Task: estimate the hybrid DFT (HSE06) result for I1 Mg1 Na1 Te1 in P3m1, no. 156 (remark: doubtful).
Answer: hole mass (harmonic mean over directions) 0.475 m_e

Task: estimate the rVV10 result for Ca2 I6 Sn1 in C2/m, no. 12.
Answer: hole mass (harmonic mean over directions) 0.876 m_e, shear modulus (Hill average) 7.48 GPa, Young's modulus (Hill average) 19.46 GPa and Poisson's ratio (Hill average) 0.301

Task: estimate the DFT-LDA result for Al1 H5 K2 in P4/mmm, no. 123.
Answer: hole mass (harmonic mean over directions) 0.737 m_e, shear modulus (Hill average) 18.37 GPa, Young's modulus (Hill average) 44.27 GPa, elastic constant C11 49.78 GPa and elastic constant C12 1.69 GPa

Q: What does DFT (r2SCAN) give for GaAl2BAs4 in Amm2?
A: The hole mass (harmonic mean over directions) is 0.202 m_e.

Task: estimate the DFT (PBEsol) result for Ba2 Br2 C1 N2 in C2/m, no. 12 (remark: doubtful).
Answer: hole mass (harmonic mean over directions) 2.037 m_e

Q: What does PBEsol+SOC give for Al1 K1 Si1 in P63/mmc, no. 194?
A: The hole mass (harmonic mean over directions) is 0.266 m_e.

Q: What does DFT (r2SCAN) give for As1 Br3 Sb2 Sr6 in C2/m, no. 12?
A: The hole mass (harmonic mean over directions) is 0.667 m_e, the highest zone-centre vibration of the computed cell is 157.8 cm⁻¹ and the energy of mixing from Sr2SbBr and Sr2AsBr in the R-3m structure is 3.403 meV/atom.

Q: What does vdW-DF2 give for Rb1 Rh1 Te2 in R3m, no. 160 (remark: doubtful)?
A: The hole mass (harmonic mean over directions) is 3.027 m_e.

Task: estimate the hybrid DFT (HSE06) result for Ba4 Cu1 Fe1 O6 in C2/m, no. 12.
Answer: hole mass (harmonic mean over directions) 1.251 m_e and largest spin moment on one atom 2.667 μB

Task: estimate the AK13 result for As2 Na4 Zn1 in R-3m, no. 166.
Answer: hole mass (harmonic mean over directions) 1.402 m_e

Q: What does DFT (r2SCAN) give for SrLuAgSe3 in Cmcm?
A: The hole mass (harmonic mean over directions) is 0.453 m_e.

Q: What does HISS give for Al1 Ga1 S1 Se1 Te1 in P1, no. 1?
A: The hole mass (harmonic mean over directions) is 0.774 m_e and the energy of mixing from GaAlS2Se and GaAlTe2Se in the Cm structure is 13.31 meV/atom.

Q: What does hybrid DFT (HSE06) give for S1 Se2 Sn5 Te2 in R3m, no. 160?
A: The hole mass (harmonic mean over directions) is 0.148 m_e.

Task: estimate the DFT (PBEsol) result for La1 Nb1 O6 Sr1 Zn1 in P1, no. 1 (remark: doubtful).
Answer: hole mass (harmonic mean over directions) 0.741 m_e

Task: estimate the MS-B86bl result for Be1 Mg3 Se4 in I-42m, no. 121.
Answer: hole mass (harmonic mean over directions) 0.536 m_e

Q: What does GFN1-xTB (tight binding) give for C5 Si4 Sn1 in P3m1, no. 156?
A: The hole mass (harmonic mean over directions) is 1.170 m_e.

Task: estimate the MS0 result for Ba3CaS4 in Cmmm.
Answer: hole mass (harmonic mean over directions) 0.629 m_e

Q: What does r2SCAN+D3(BJ)-ATM give for Al1 Ga2 La1 O6 in R-3, no. 148?
A: The hole mass (harmonic mean over directions) is 1.634 m_e.

Q: What does optB86b-vdW give for Ba1 O8 P2 Si1 in C2/m, no. 12 (remark: doubtful)?
A: The hole mass (harmonic mean over directions) is 2.106 m_e.

Q: What does TM give for Al3 As5 B2 in Imm2, no. 44?
A: The hole mass (harmonic mean over directions) is 0.236 m_e.

Task: estimate the GFN1-xTB (tight binding) result for Pt1 S1 Se3 Zr1 in Pm, no. 6 (remark: doubtful: it relaxed to a cell whose proportions differ from the given one's by over 8%).
Answer: hole mass (harmonic mean over directions) 0.699 m_e, shear modulus (Hill average) 19.81 GPa, Young's modulus (Hill average) 52.78 GPa and Poisson's ratio (Hill average) 0.332

Task: estimate the DFT (PBEsol) result for Al2 As1 B1 P2 in I-4m2, no. 119.
Answer: hole mass (harmonic mean over directions) 0.286 m_e, shear modulus (Hill average) 53.58 GPa, Young's modulus (Hill average) 135.9 GPa, elastic constant C11 176.8 GPa and elastic constant C12 36.23 GPa

Task: estimate the optPBE-vdW result for Mg2BeHgZn2Te3S3 in P1.
Answer: hole mass (harmonic mean over directions) 0.354 m_e and energy of mixing from Mg2BeHgZn2Te6 and Mg2BeHgZn2S6 in the C2 structure 37.35 meV/atom

Q: What does TASK give for Cd1 O8 Sc4 Zn1 in F-43m, no. 216?
A: The hole mass (harmonic mean over directions) is 1.089 m_e.

Task: estimate the DFT (PBEsol) result for Be2 Hg1 Te4 Zn1 in P3m1, no. 156.
Answer: hole mass (harmonic mean over directions) 0.241 m_e, shear modulus (Hill average) 24.26 GPa, Young's modulus (Hill average) 62.78 GPa, elastic constant C11 80.82 GPa and elastic constant C12 33.12 GPa

Task: estimate the DFT (PBEsol) result for Cd1 Mg2 Se4 Zn1 in Cm, no. 8.
Answer: hole mass (harmonic mean over directions) 0.406 m_e, shear modulus (Hill average) 16.62 GPa, Young's modulus (Hill average) 45.03 GPa, Poisson's ratio (Hill average) 0.355 and longitudinal speed of sound in a polycrystal 4.102 km/s

Q: What does DFT (r2SCAN) give for InAlGa2As2Sb2 in Pm?
A: The hole mass (harmonic mean over directions) is 0.113 m_e, the highest zone-centre vibration of the computed cell is 340.1 cm⁻¹ and the energy of mixing from InGa3As2Sb2 and InAl3As2Sb2 in the Pm structure is 1.739 meV/atom.

Task: estimate the r2SCAN+D3(BJ) result for Al2 Mg2 S3 Te2 in P-3m1, no. 164.
Answer: hole mass (harmonic mean over directions) 0.366 m_e

Task: estimate the DFT (PBEsol) result for barium metatantalate (BaTa2O6) in P-31m, no. 162.
Answer: hole mass (harmonic mean over directions) 1.057 m_e, shear modulus (Hill average) 38.18 GPa, Young's modulus (Hill average) 101.1 GPa, elastic constant C11 220.1 GPa and elastic constant C12 118.5 GPa

Q: What does DFT (r2SCAN) give for Pb2 S1 Se1 in I-42d, no. 122 (remark: doubtful)?
A: The hole mass (harmonic mean over directions) is 0.594 m_e.

Task: estimate the DFT (PBEsol) result for Ca1 Ge2 O7 Zr1 in C2, no. 5 (remark: doubtful).
Answer: hole mass (harmonic mean over directions) 2.123 m_e

Q: What does AM05 give for Cd3 Mg2 S1 Te4 in R3m, no. 160?
A: The hole mass (harmonic mean over directions) is 0.271 m_e.